DFT results

With r2SCAN+rVV10, we obtain for LaAg<sub>2</sub>Cl<sub>5</sub> (space group C2/c, monoclinic) a distance to the next valence band of 0.08 eV.
Calculations on KSn<sub>2</sub> (space group P6<sub>3</sub>/mmc, hexagonal) with r2SCAN yield a plasma frequency of 5.05 eV, a rms Fermi velocity of 8.57 ×10⁵ m/s, a resistivity times mean free path of 17.0 ×10⁻¹⁶ Ω m², a lowest plasma frequency of 4.61 eV, a highest plasma frequency of 5.26 eV and a resistivity times mean free path along best axis of 16.2 ×10⁻¹⁶ Ω m².
Calculations on Cs<sub>2</sub>CaZnBi<sub>2</sub> (space group Ibam, orthorhombic) with r2SCAN+rVV10 yield a field gradient Vzz (Cs) of -4.60 ×10²¹ V/m², a field gradient's asymmetry (Cs) of 0.39, a quadrupole coupling size (Cs) of 0.382 MHz, a highest NQR line (Cs) of 0.080 MHz, a field gradient Vzz (Ca) of 2.57 ×10²¹ V/m² and a field gradient's asymmetry (Ca) of 0.35.
With r2SCAN, we obtain for HfFe<sub>3</sub>B<sub>2</sub> (space group P6/mmm, hexagonal) a magnetisation of 0.79 T and a spin polarisation at Fermi level of -50 %.
With r2SCAN, we obtain for NiPd<sub>3</sub>Sb<sub>2</sub> (space group Ibam, orthorhombic) an energy of formation of -0.32 eV/atom.
Calculations on YTa<sub>2</sub>Fe<sub>2</sub> (space group I4/mmm, tetragonal) with r2SCAN yield an interband ε2 (3 eV) of 19 and an interband ε2 (5 eV) of 11.
With HSE06, we obtain for CaFe2Br8 (space group C2/m) a calculated band gap of 2.92 eV.
Calculations on Ba<sub>4</sub>TiNb<sub>3</sub>O<sub>12</sub> (space group Im-3m, cubic) with r2SCAN+U yield a permittivity at 633 nm (ε1) of 0.46 and a permittivity at 633 nm (ε2) of 0.26.